First-principles data

When the (11-20) surface of Y3FeGa3Ge2 (P-62m) (ending in Ga over 2 Y and, on the other side, ending in 2 Ga over FeGe2) is calculated with r2SCAN meta-GGA, the surface energy averaged over both terminations is 1.17 J/m² and the directionally averaged mean tensile surface stress f is 0.5 N/m.
When K4CdCl6(10-11) surface (R-3c) (Cl-terminated, with a half-occupied layer of K and K beneath) is calculated with r2SCAN+rVV10, the surface energy averaged over both terminations is 0.38 J/m², the occupied surface-state energy relative to the VBM is 0.12 eV and the directionally averaged mean tensile surface stress f is -0.1 N/m.
We ran r2SCAN meta-GGA on HfFeSi(1 0 0) surface (Pnma) (Hf-terminated, with a half-occupied layer of Hf and Fe beneath and, on the other side, terminated by a half-occupied layer of Hf, with Fe beneath) and found that its surface energy averaged over both terminations is 2.91 J/m² and its directionally averaged mean tensile surface stress f is 1.6 N/m.
We ran r2SCAN meta-GGA on TaW8Mo3(1 0 0) surface (C2/m) (terminated by a half-occupied layer of TaMo, with WMo beneath) and found that its surface energy averaged over both terminations is 3.78 J/m² and its directionally averaged mean tensile surface stress f is 3.6 N/m.
We ran r2SCAN meta-GGA on the (111) surface of Mg3Cr2Al18 (Fd-3m) (ending in Mg over 3 Al and, on the other side, ending in 3 Al over 3 Al and 6 Al) and found that its surface energy averaged over both terminations is 1.02 J/m² and its directionally averaged mean tensile surface stress f is 2.2 N/m.
When BaAg2VSe3S(0 1 -1) surface (P1) (terminated by a half-occupied layer of Ba, with Se beneath) is calculated with r2SCAN+rVV10, the surface energy averaged over both terminations is 0.53 J/m² and the directionally averaged mean tensile surface stress f is 0.3 N/m.
We ran r2SCAN meta-GGA on PrCu3Ru4O12(1 0 0) surface (Im-3) (PrCu3O4-terminated, with 2 O beneath and, on the other side, terminated by 2 O, with 2 O and 4 Ru beneath) and found that its surface energy averaged over both terminations is 1.47 J/m² and its directionally averaged mean tensile surface stress f is 0.6 N/m.
When ordered Cd0.2Zn0.8Se(0 0 1) surface (I-4m2) (terminated by a half-occupied layer of Zn, with Se, Zn, Se, Zn, Se and Cd beneath and, on the other side, terminated by a half-occupied layer of Zn, with Se, Zn, Se and Cd beneath) is calculated with r2SCAN meta-GGA, the surface energy averaged over both terminations is 0.58 J/m² and the directionally averaged mean tensile surface stress f is -0.2 N/m.
We ran r2SCAN meta-GGA on YCo4B(10-11) surface (P6/mmm) (Co-terminated, with Co and 2 Co beneath and, on the other side, Y-terminated, with Co beneath) and found that its surface energy averaged over both terminations is 2.19 J/m² and its directionally averaged mean tensile surface stress f is 0.9 N/m.
When Sr2ScIrO6(1 1 -1) surface (C2/m) (O-terminated, with ScIrO2 beneath and, on the other side, Sr2O2-terminated, with O beneath) is calculated with r2SCAN meta-GGA, the surface energy averaged over both terminations is 1.34 J/m² and the directionally averaged mean tensile surface stress f is 0.9 N/m.
We ran r2SCAN meta-GGA on Sr2Au3GaAl4(0 0 1) surface (P-4m2) (Sr-terminated, with Au beneath and, on the other side, Al-terminated, with AuGa beneath) and found that its surface energy averaged over both terminations is 1.15 J/m² and its directionally averaged mean tensile surface stress f is 0.3 N/m.
We ran r2SCAN meta-GGA on chalcopyrite CdSiAs2(1 0 1) surface (terminated by a half-occupied layer of As, with Cd beneath) and found that its surface energy averaged over both terminations is 0.74 J/m², its E_CBM − ESS (lowest unoccupied surface state) is 0.31 eV and its directionally averaged mean tensile surface stress f is 2.0 N/m.